Simulation summary

We ran PET-OMAD-S (machine-learned potential) on strontium selenide (SrSe) (P63/mmc) and found that its single-crystal elastic constant C44 is 28.86 GPa, its ν (Hill average) is 0.244, its polycrystalline longitudinal sound velocity is 4.156 km s⁻¹, its polycrystalline transverse sound velocity is 2.418 km s⁻¹ and its θ_D from elastic constants is 256.6 K.
We ran MACE-MPA-0 (machine-learned potential) on Ca2AuMg (P4/mmm) and found that its single-crystal elastic constant C44 is 24.33 GPa, its ν (Hill average) is 0.272, its polycrystalline longitudinal sound velocity is 3.358 km s⁻¹, its polycrystalline transverse sound velocity is 1.881 km s⁻¹ and its θ_D from elastic constants is 207.5 K.
We ran PET-OMAD-S (machine-learned potential) on Cd7SeTe6 (R3m) and found that its single-crystal elastic constant C44 is 11.78 GPa, its ν (Hill average) is 0.350, its polycrystalline longitudinal sound velocity is 3.189 km s⁻¹, its polycrystalline transverse sound velocity is 1.532 km s⁻¹ and its θ_D from elastic constants is 159.3 K.
When Ba2P (I41/amd) is calculated with MACE-MPA-0 (machine-learned potential), the single-crystal elastic constant C44 is 5.44 GPa, the ν (Hill average) is 0.300, the polycrystalline longitudinal sound velocity is 2.947 km s⁻¹, the polycrystalline transverse sound velocity is 1.577 km s⁻¹ and the θ_D from elastic constants is 144.8 K.
When Ba2FeAg (R3m) is calculated with MACE-MPA-0 (machine-learned potential), the single-crystal elastic constant C44 is 3.36 GPa, the largest normal-mode wavenumber at the simulation cell's Brillouin-zone center is 160.8 cm^-1, the ν (Hill average) is 0.280, the polycrystalline longitudinal sound velocity is 2.238 km s⁻¹, the polycrystalline transverse sound velocity is 1.237 km s⁻¹ and the θ_D from elastic constants is 119.8 K.
When AlTiTa (P4/nmm) is calculated with MACE-MPA-0 (machine-learned potential), the single-crystal elastic constant C44 is 62.63 GPa, the ν (Hill average) is 0.330, the polycrystalline longitudinal sound velocity is 4.891 km s⁻¹, the polycrystalline transverse sound velocity is 2.466 km s⁻¹ and the θ_D from elastic constants is 318.5 K.
We ran PET-OMat-S+D3(BJ) (machine-learned potential) on MgSc2SnN4 (I-42m) and found that its single-crystal elastic constant C44 is 64.48 GPa, its ν (Hill average) is 0.336, its polycrystalline longitudinal sound velocity is 6.807 km s⁻¹, its polycrystalline transverse sound velocity is 3.380 km s⁻¹ and its θ_D from elastic constants is 466.1 K.
We ran PBEsol on Ca2AgSi (Fm-3m) and found that its single-crystal elastic constant C44 is 40.68 GPa, its ν (Hill average) is 0.309, its polycrystalline longitudinal sound velocity is 4.511 km s⁻¹, its polycrystalline transverse sound velocity is 2.373 km s⁻¹ and its θ_D from elastic constants is 278.1 K.
We ran PET-OMat-S+D3(BJ) (machine-learned potential) on Cd6Hg2Se5Te3 (P3m1) and found that its single-crystal elastic constant C44 is 10.90 GPa, its ν (Hill average) is 0.372, its polycrystalline longitudinal sound velocity is 3.148 km s⁻¹, its polycrystalline transverse sound velocity is 1.422 km s⁻¹ and its θ_D from elastic constants is 151.8 K.
When AuAg4 (I4/m) is calculated with PET-OMat-S (machine-learned potential), the single-crystal elastic constant C44 is 34.01 GPa, the ν (Hill average) is 0.391, the polycrystalline longitudinal sound velocity is 3.282 km s⁻¹, the polycrystalline transverse sound velocity is 1.389 km s⁻¹ and the θ_D from elastic constants is 179.0 K.
When Tl4Bi (P-3m1) is calculated with PET-OMat-S (machine-learned potential), the single-crystal elastic constant C44 is 4.55 GPa and the ν (Hill average) is 0.450.
When HgZnSe2 (I-42d) is calculated with PBEsol, the single-crystal elastic constant C44 is 28.89 GPa, the ν (Hill average) is 0.341, the polycrystalline longitudinal sound velocity is 3.499 km s⁻¹, the polycrystalline transverse sound velocity is 1.718 km s⁻¹ and the θ_D from elastic constants is 195.6 K.